Computed values

compound & space group & system & theory & remark & result \\
\hline
Al$_{2}$NP & #166 & - & DFT (PBEsol) & - & volume per atom 11.8 A^3/atom \\
ordered TiCoSb$_{0.75}$As$_{0.25}$ & #215 & - & DFT (PBE) & - & isotropic aggregate V$_{S}$ 3.273 km s⁻¹; Debye temperature from elastic constants 426.4 K \\
Zn2SeTe & R3m & neutral Te-on-Se antisite, 28-atom cell, from the pure elements & MACE-MPA-0 (machine-learned potential) & - & E$_{f}$ 0.41 eV \\
2H-NbLiS$_{2}$ (11$\bar{2}$0) surface & - & 6.7 Å thick film & DFT (PBEsol) & - & specific surface energy 1.68 J/m^2 \\
B1 lanthanum monoselenide & - & - & DFT (PBEsol) & - & electronic DOS in a window of about ±0.2 eV centered on the Fermi energy 0.622 states/eV per atom; ⟨v$_{F}$⟩ 6.660 10⁵ m/s \\
BC8 silicon & - & neutral interstitial hydrogen atom, 32-site supercell, all Δμ = 0 relative to the elemental phases & DFT (PBEsol) & doubtful: it includes the strain energy of another functional's geometry & E$_{f}$ 0.49 eV \\
Co-Pd-Ni compound Co$_{2}$PdNi$_{2}$ & #107 & silver dopant on a nickel site (next to 4 Co, 4 Ni and 4 Pd), 1/10 substitution & DFT-LDA & - & a-axis length 2.523 Å; cell parameter along the c axis 17.62 Å; average distance from the dopant site to its 12 nearest neighbors 2.592 Å; volume change per atom 2.176 % \\
Cd$_{2}$SbTaAs$_{4}$ & #25 & selenium dopant on an arsenic site (next to 2 Cd and 2 Sb), 1/16 substitution & DFT (PBEsol) & - & volume change per atom -2.000 % \\
tantalum tungsten selenide (TaWSe$_{4}$) & #12 & sheet, 1L & PBE+D3(BJ) & - & vacuum work function 5.27 eV \\
PtZrS$_{2}$Te$_{2}$ & #6 & selenium dopant on a tellurium site (next to 2 Pt and 1 Zr), 1/8 substitution & DFT (PBE) & - & electronic DOS in a window of about ±0.4 eV centered on the Fermi energy 0.234 states/eV per atom \\
rhombohedral Bi & R-3m & - & PBEsol+D3(BJ) & doubtful & electronic DOS in a window of about ±0.2 eV centered on the Fermi energy 0.083 states/eV per atom \\
α-gallium fluoride & - & cobalt dopant on a gallium site, 1/8 substitution & r2SCAN meta-GGA & - & a-axis length 4.941 Å; cell parameter along the c axis 13.13 Å; average distance from the dopant site to its 6 nearest neighbors 1.910 Å; volume change per atom 0.366 % \\